{"formula": "MnFe2Ga", "sg": "P4/mmm", "xc": "DFT-LDA", "volume [Å³ per atom]": 11}
{"formula": "Ga3NAs2", "sg": "Imm2", "xc": "GGA-PBEsol", "volume [Å³ per atom]": 18}
{"formula": "stannite-type Cu2HgSnSe4", "case": "biaxially strained by +1.2% in the (001) plane", "experimental value": "unstrained Cu2HgSnSe4 (stannite, I-42m): band gap 0.17 eV (300 K, direct)", "xc": "HSE06 hybrid DFT", "calculated smallest direct gap [eV]": 0.260}
{"formula": "cubic SrVO3", "xc": "r2SCAN+rVV10", "density of states within about 0.2 eV of the Fermi level [states/eV per atom]": 0.293, "spin polarisation near the Fermi level [%]": 89.33, "largest spin moment on one atom [μB]": 0.875}
{"formula": "ReSTe", "sg": "F-43m", "case": "+1.5% [110] uniaxial strain", "xc": "r2SCAN meta-GGA", "energy relative to the unstrained cell [meV/atom]": 1.825, "uniaxial stress, positive in tension [GPa]": 1.767}
{"formula": "MgZr2ScRu2", "sg": "P4mm", "xc": "GGA-PBEsol", "volume [Å³ per atom]": 19}
{"formula": "Ba2SeH2", "sg": "I4/mmm", "case": "-1.6% [100] uniaxial strain", "xc": "HSE06 hybrid DFT", "lattice constant c [Å]": 13.89, "density [g/cm³]": 4.935, "mean distance to the nearest neighbour [Å]": 2.792, "shortest distance from Ba to its first shell of neighbours [Å]": 2.621, "longest distance from Ba to its first shell of neighbours [Å]": 2.634, "mean transverse strain [%]": 0.298}
{"formula": "Zn2HgS2Te", "sg": "I-4m2", "xc": "GGA-PBEsol", "volume [Å³ per atom]": 24}
{"formula": "MoWB", "sg": "P4/mbm", "xc": "r2SCAN meta-GGA", "formation energy [eV per atom]": -0.3}
{"formula": "Sc3ZrPt2", "sg": "P4/mmm", "xc": "HSE06 hybrid DFT", "density of states within about 0.2 eV of the Fermi level [states/eV per atom]": 0.653}
{"formula": "SrCaB4C4", "sg": "P4/nbm", "xc": "MVS", "remark": "doubtful", "hole mass (harmonic mean over directions) [m_e]": 0.718}
{"formula": "CoCu2Al4", "sg": "C2/m", "case": "+2% biaxial strain in the (001) plane", "xc": "HSE06 hybrid DFT", "calculated band gap [eV]": 0.0}